{"compound": "aqueous conversion of [Co(SO4)2(H2O)4]⁻ (octahedral, singlet, ligand bound by 2 sulfuryl O) to [Co(SO4)2(H2O)3]⁻ (octahedral, singlet, ligand bound by 3 sulfuryl O)", "system": "balanced by liquid water; ligand, in any protonation state: sulfate", "method": "ωB97M-V/SMD//B3LYP-D4 with no outer waters", "remark": "not checked against measurements", "ΔG⦵ at 25 °C [kJ/mol]": 2.4}
{"compound": "the aqueous conversion of [Ru(C5H7O2)(OH)3(H2O)] (octahedral, triplet, ligand bound by 2 carbonyl O) to [Ru(C5H7O2)(OH)3(H2O)] (octahedral, singlet, ligand bound by 2 carbonyl O)", "system": "ligand, in any protonation state: acetylacetonate", "method": "r2SCAN-D4/SMD//B3LYP-D4 with no outer waters", "remark": "not checked against measurements", "ΔG⦵ at 25 °C [kJ/mol]": 30.0}
{"compound": "aqueous conversion of [Mo(C4H3O6)(OH)(H2O)2] (octahedral, triplet, ligand bound by 1 alcohol O and 2 carboxyl O, protonated at alcohol O) to [Mo(C4H4O6)(OH)2(H2O)] (octahedral, triplet, ligand bound by 1 alcohol OH and 2 carboxyl O, protonated at alcohol O and coordinated alcohol O)", "system": "balanced by liquid water; ligand, in any protonation state: L-tartrate", "method": "r2SCAN-D4/SMD//B3LYP-D4 with no outer waters", "remark": "not checked against measurements", "ΔG⦵ at 25 °C [kJ/mol]": 12.9}
{"compound": "aqueous conversion of [Cu(NH3)5(H2O)]³⁺ (octahedral, triplet) to [Cu(NH3)5(H2O)]³⁺ (octahedral, singlet)", "method": "ωB97M-V/SMD//B3LYP-D4 with no outer waters", "remark": "not checked against measurements", "ΔG⦵ at 25 °C [kJ/mol]": 5.7}
{"compound": "the aqueous conversion of [Ce(C3H6NO2)(H2O)7]²⁺ (capped square antiprismatic, doublet, ligand bound by 1 amine N and 1 carboxyl O) to [Ce(C3H6NO2)(H2O)7]²⁺ (dodecahedral, doublet, ligand bound by 1 carboxyl O)", "system": "ligand, in any protonation state: L-alaninate", "method": "ωB97M-V/SMD//B3LYP-D4 with no outer waters", "remark": "not checked against measurements", "ΔG⦵ at 25 °C [kJ/mol]": 13.9}
{"compound": "aqueous conversion of [VF(OH)2(H2O)3] (octahedral, triplet) to [VF(OH)2(H2O)2] (trigonal bipyramidal, triplet)", "system": "any H2O consumed or released counted as liquid water", "method": "r2SCAN-D4/SMD//B3LYP-D4 with no outer waters", "remark": "not checked against measurements", "ΔG⦵ at 25 °C [kJ/mol]": -5.7}
{"compound": "the aqueous conversion of [MoO2(C3H2O4)(C3H3O4)(OH)]²⁻ (distorted octahedral, singlet, ligand bound by 3 carboxyl O, protonated at carboxyl O) to [MoO2(C3H2O4)2]²⁻ (octahedral, singlet, ligand bound by 4 carboxyl O)", "system": "balanced by liquid water; ligand, in any protonation state: malonate", "method": "LC-ωPBE-D3(BJ)/SMD//B3LYP-D4 with no outer waters", "remark": "not checked against measurements", "ΔG⦵ at 25 °C [kJ/mol]": -10.0}
{"compound": "the aqueous conversion of [Sn(NH2OH)2(H2O)2]²⁺ (distorted seesaw, singlet, ligand bound by 2 O on N, protonated at amine N ×2) to [Sn(NH2OH)2(H2O)3]²⁺ (square pyramidal, singlet, ligand bound by 2 O on N, protonated at amine N ×2)", "system": "balanced by liquid water; ligand, in any protonation state: hydroxylamine", "method": "ωB97M-V/SMD//B3LYP-D4 with no outer waters", "remark": "not checked against measurements", "ΔG⦵ at 25 °C [kJ/mol]": 4.3}
{"compound": "the aqueous conversion of [Zn(NH2OH)3(H2O)3]²⁺ (octahedral, singlet, ligand bound by 1 O on N and 2 amine N, protonated at O on N ×2 and amine N) to [Zn(NH2OH)3(H2O)2]²⁺ (trigonal bipyramidal, singlet, ligand bound by 3 amine N, protonated at O on N ×3)", "system": "balanced by liquid water; ligand, in any protonation state: hydroxylamine", "method": "r2SCAN-D4/SMD//B3LYP-D4 with no outer waters", "remark": "not checked against measurements", "ΔG⦵ at 25 °C [kJ/mol]": 14.3}
{"compound": "aqueous conversion of [WO2(C2HO4)(C2O4)(H2O)]⁻ (distorted octahedral, singlet, ligand bound by 3 carboxyl O, protonated at carboxyl O) to [WO2(C2HO4)(C2O4)]⁻ (octahedral, singlet, ligand bound by 4 carboxyl O, protonated at carboxyl O)", "system": "balanced by liquid water; ligand, in any protonation state: oxalate", "method": "ωB97M-V/SMD//B3LYP-D4 with no outer waters", "remark": "not checked against measurements", "ΔG⦵ at 25 °C [kJ/mol]": -12.8}
{"compound": "the aqueous conversion of [Ag(C2HO4)(H2O)2] (distorted T-shaped, singlet, ligand bound by 1 carboxyl O, protonated at carboxyl O) to [Ag(C2HO4)(H2O)] (T-shaped, singlet, ligand bound by 2 carboxyl O, protonated at carboxyl O)", "system": "balanced by liquid water; ligand, in any protonation state: oxalate", "method": "r2SCAN-D4/SMD//B3LYP-D4 with no outer waters", "remark": "not checked against measurements", "ΔG⦵ at 25 °C [kJ/mol]": -1.3}
{"compound": "the aqueous conversion of [Pb(C2H7NO)(OH)]⁺ (distorted trigonal pyramidal, singlet, ligand bound by 1 alcohol OH and 1 amine N, protonated at coordinated alcohol O) to [Pb(C2H6NO)(H2O)]⁺ (trigonal pyramidal, singlet, ligand bound by 1 alcohol O and 1 amine N)", "system": "balanced by liquid water; ligand, in any protonation state: ethanolamine", "method": "ωB97M-V/SMD//B3LYP-D4 with no outer waters", "remark": "not checked against measurements", "ΔG⦵ at 25 °C [kJ/mol]": -1.8}
{"compound": "aqueous conversion of [Hg(C2H7NO)2]²⁺ (roughly seesaw, singlet, ligand bound by 2 alcohol OH and 2 amine N, protonated at coordinated alcohol O ×2) to [Hg(C2H7NO)2(H2O)]²⁺ (seesaw, singlet, ligand bound by 1 alcohol OH and 2 amine N, protonated at alcohol O and coordinated alcohol O)", "system": "balanced by liquid water; ligand, in any protonation state: ethanolamine", "method": "ωB97M-V/SMD//B3LYP-D4 with no outer waters", "remark": "not checked against measurements", "ΔG⦵ at 25 °C [kJ/mol]": 14.3}
{"compound": "aqueous conversion of [Co(C7H4O3)(H2O)4] (octahedral, quartet, ligand bound by 1 carboxyl O and 1 phenolic O) to [Co(C7H4O3)(H2O)5] (octahedral, quartet, ligand bound by 1 carboxyl O)", "system": "balanced by liquid water; ligand, in any protonation state: salicylate", "method": "r2SCAN-D4/SMD//B3LYP-D4 with no outer waters", "remark": "not checked against measurements", "ΔG⦵ at 25 °C [kJ/mol]": 29.7}
{"compound": "aqueous conversion of [TaO(C2H4NO2)(OH)4]²⁻ (distorted octahedral, singlet, ligand bound by 1 amine N) to [TaO2(C2H4NO2)(OH)2]²⁻ (octahedral, singlet, ligand bound by 1 amine N and 1 carboxyl O)", "system": "balanced by liquid water; ligand, in any protonation state: glycinate", "method": "PBE0-D3(BJ)/SMD//B3LYP-D4 with no outer waters", "remark": "not checked against measurements", "ΔG⦵ at 25 °C [kJ/mol]": 2.6}
{"compound": "aqueous conversion of [V(C2H4O2)(OH)(H2O)4]²⁺ (octahedral, triplet, ligand bound by 1 carboxyl O, protonated at carboxyl O) to [V(C2H3O2)(H2O)5]²⁺ (octahedral, triplet, ligand bound by 1 carboxyl O)", "system": "balanced by liquid water; ligand, in any protonation state: acetate", "method": "LC-ωPBE-D3(BJ)/SMD//B3LYP-D4 with no outer waters", "remark": "not checked against measurements", "ΔG⦵ at 25 °C [kJ/mol]": 5.9}
{"compound": "aqueous conversion of [Ca(C2H4NO2)(OH)(H2O)5] (capped trigonal prismatic, singlet, ligand bound by 1 carboxyl O) to [Ca(C2H4NO2)(OH)(H2O)4] (capped trigonal prismatic, singlet, ligand bound by 1 amine N and 1 carboxyl O)", "system": "balanced by liquid water; ligand, in any protonation state: glycinate", "method": "r2SCAN-D4/SMD//B3LYP-D4 with no outer waters", "remark": "not checked against measurements", "ΔG⦵ at 25 °C [kJ/mol]": 1.4}
{"compound": "the aqueous conversion of [Bi(C2H7NO)(OH)(H2O)3]²⁺ (pentagonal pyramidal, singlet, ligand bound by 1 alcohol OH and 1 amine N, protonated at coordinated alcohol O) to [Bi(C2H6NO)(H2O)5]²⁺ (pentagonal bipyramidal, singlet, ligand bound by 1 alcohol O and 1 amine N)", "system": "balanced by liquid water; ligand, in any protonation state: ethanolamine", "method": "LC-ωPBE-D3(BJ)/SMD//B3LYP-D4 with no outer waters", "remark": "not checked against measurements", "ΔG⦵ at 25 °C [kJ/mol]": 10.9}
{"compound": "the aqueous conversion of [Cd(SO4)2(H2O)4]²⁻ (octahedral, singlet, ligand bound by 2 sulfuryl O) to [Cd(SO4)2(H2O)3]²⁻ (octahedral, singlet, ligand bound by 3 sulfuryl O)", "system": "balanced by liquid water; ligand, in any protonation state: sulfate", "method": "r2SCAN-D4/SMD//B3LYP-D4 with no outer waters", "remark": "not checked against measurements", "ΔG⦵ at 25 °C [kJ/mol]": 11.0}
{"compound": "aqueous conversion of [AsO2(HPO4)(OH)]²⁻ (tetrahedral, singlet, ligand bound by 1 phosphoryl O, protonated at phosphoryl O) to [AsO(HPO4)(OH)3]²⁻ (trigonal bipyramidal, singlet, ligand bound by 1 phosphoryl O, protonated at phosphoryl O)", "system": "balanced by liquid water; ligand, in any protonation state: phosphate", "method": "ωB97M-V/SMD//B3LYP-D4 with no outer waters", "remark": "not checked against measurements", "ΔG⦵ at 25 °C [kJ/mol]": 22.7}
{"compound": "the aqueous conversion of [Sn(C2H3O2)(OH)(H2O)] (distorted trigonal pyramidal, singlet, ligand bound by 1 carboxyl O) to [Sn(C2H3O2)(OH)] (trigonal pyramidal, singlet, ligand bound by 2 carboxyl O)", "system": "balanced by liquid water; ligand, in any protonation state: acetate", "method": "r2SCAN-D4/SMD//B3LYP-D4 with no outer waters", "remark": "not checked against measurements", "ΔG⦵ at 25 °C [kJ/mol]": 4.6}
{"compound": "aqueous conversion of [Ba(C2HO4)(H2O)7]⁺ (tricapped trigonal prismatic, singlet, ligand bound by 2 carboxyl O, protonated at carboxyl O) to [Ba(C2HO4)(H2O)6]⁺ (dodecahedral, singlet, ligand bound by 2 carboxyl O, protonated at carboxyl O)", "system": "balanced by liquid water; ligand, in any protonation state: oxalate", "method": "r2SCAN-D4/SMD//B3LYP-D4 with no outer waters", "remark": "not checked against measurements", "ΔG⦵ at 25 °C [kJ/mol]": 4.4}
{"compound": "aqueous conversion of [NiF4(H2O)2]⁻ (octahedral, doublet) to [NiF4(H2O)]⁻ (square pyramidal, doublet)", "system": "any H2O consumed or released counted as liquid water", "method": "ωB97M-V/SMD//B3LYP-D4 with no outer waters", "remark": "not checked against measurements", "ΔG⦵ at 25 °C [kJ/mol]": 14.4}
{"compound": "aqueous conversion of [Ti(C6H5O3)(OH)(H2O)3]²⁺ (octahedral, singlet, ligand bound by 1 carbonyl O and 1 phenolic O) to [TiO(C6H6O3)(H2O)4]²⁺ (octahedral, singlet, ligand bound by 1 phenolic O, protonated at carbonyl O)", "system": "balanced by liquid water; ligand, in any protonation state: maltolate", "method": "ωB97M-V/SMD//B3LYP-D4 with 12 explicit outer waters and a learned potential's vibrations", "remark": "not checked against measurements; unsure by about 10 kJ/mol", "ΔG⦵ at 25 °C [kJ/mol]": 10.0}
{"compound": "aqueous conversion of [Ce(C3H2O4)(OH)(H2O)4]⁺ (distorted pentagonal bipyramidal, singlet, ligand bound by 2 carboxyl O) to [Ce(C3H3O4)(OH)2(H2O)5]⁺ (dodecahedral, singlet, ligand bound by 1 carboxyl O, protonated at carboxyl O)", "system": "balanced by liquid water; ligand, in any protonation state: malonate", "method": "PBE0-D3(BJ)/SMD//B3LYP-D4 with no outer waters", "remark": "not checked against measurements", "ΔG⦵ at 25 °C [kJ/mol]": 28.2}
{"compound": "aqueous conversion of [Fe(NH2OH)2(H2O)4]²⁺ (octahedral, quintet, ligand bound by 1 O on N and 1 amine N, protonated at O on N and amine N) to [Fe(NH2OH)2(H2O)3]²⁺ (trigonal bipyramidal, quintet, ligand bound by 2 O on N, protonated at amine N ×2)", "system": "balanced by liquid water; ligand, in any protonation state: hydroxylamine", "method": "PBE0-D3(BJ)/SMD//B3LYP-D4 with no outer waters", "remark": "not checked against measurements", "ΔG⦵ at 25 °C [kJ/mol]": 17.8}
{"compound": "the aqueous conversion of [Cu(C5H10NO2S)(H2O)3]⁺ (octahedral, doublet, ligand bound by 1 amine N, 1 carboxyl O and 1 thioether S) to [Cu(C5H10NO2S)(H2O)4]⁺ (octahedral, doublet, ligand bound by 1 amine N and 1 carboxyl O)", "system": "balanced by liquid water; ligand, in any protonation state: L-methioninate", "method": "LC-ωPBE-D3(BJ)/SMD//B3LYP-D4 with no outer waters", "remark": "not checked against measurements", "ΔG⦵ at 25 °C [kJ/mol]": 26.4}
{"compound": "the aqueous conversion of [Ce(C6H6O7)(H2O)6]⁺ (capped square antiprismatic, doublet, ligand bound by 1 alcohol OH and 2 carboxyl O, protonated at carboxyl O and coordinated alcohol O) to [Ce(C6H6O7)(H2O)5]⁺ (square antiprismatic, doublet, ligand bound by 1 alcohol OH and 2 carboxyl O, protonated at carboxyl O and coordinated alcohol O)", "system": "balanced by liquid water; ligand, in any protonation state: citrate", "method": "ωB97M-V/SMD//B3LYP-D4 with no outer waters", "remark": "not checked against measurements", "ΔG⦵ at 25 °C [kJ/mol]": 14.2}
{"compound": "aqueous conversion of [Sc(C6H5O2)(H2O)6]²⁺ (pentagonal bipyramidal, singlet, ligand bound by 1 phenolic O, protonated at phenolic O) to [Sc(C6H5O2)(H2O)5]²⁺ (octahedral, singlet, ligand bound by 1 phenolic O, protonated at phenolic O)", "system": "balanced by liquid water; ligand, in any protonation state: catecholate", "method": "LC-ωPBE-D3(BJ)/SMD//B3LYP-D4 with no outer waters", "remark": "not checked against measurements", "ΔG⦵ at 25 °C [kJ/mol]": -15.2}
{"compound": "the aqueous conversion of [Hg(C6H5N3)(H2O)5]²⁺ (distorted octahedral, singlet, ligand bound by 1 ring N, protonated at ring N) to [Hg(C6H5N3)(H2O)4]²⁺ (square pyramidal, singlet, ligand bound by 1 ring N, protonated at ring N)", "system": "balanced by liquid water; ligand, in any protonation state: benzotriazole", "method": "LC-ωPBE-D3(BJ)/SMD//B3LYP-D4 with no outer waters", "remark": "not checked against measurements", "ΔG⦵ at 25 °C [kJ/mol]": -6.9}
{"compound": "aqueous conversion of [Ce(H2PO4)2(H2O)6]⁺ (square antiprismatic, doublet, ligand bound by 2 phosphoryl O, protonated at phosphoryl O ×4) to [Ce(H2PO4)2(H2O)7]⁺ (tricapped trigonal prismatic, doublet, ligand bound by 2 phosphoryl O, protonated at phosphoryl O ×4)", "system": "balanced by liquid water; ligand, in any protonation state: phosphate", "method": "PBE0-D3(BJ)/SMD//B3LYP-D4 with no outer waters", "remark": "not checked against measurements", "ΔG⦵ at 25 °C [kJ/mol]": 9.4}
{"compound": "aqueous conversion of [Te(C4H4O6)(OH)2] (seesaw, singlet, ligand bound by 1 alcohol O and 1 carboxyl O, protonated at alcohol O and carboxyl O) to [Te(C4H4O6)(OH)2(H2O)] (square pyramidal, singlet, ligand bound by 1 alcohol O and 1 carboxyl O, protonated at alcohol O and carboxyl O)", "system": "balanced by liquid water; ligand, in any protonation state: L-tartrate", "method": "PBE0-D3(BJ)/SMD//B3LYP-D4 with no outer waters", "remark": "not checked against measurements", "ΔG⦵ at 25 °C [kJ/mol]": 10.5}